r2SCAN meta-GGA gives CaMnZnP2 in P2_1/m an electron effective mass m* of 0.76 m_e.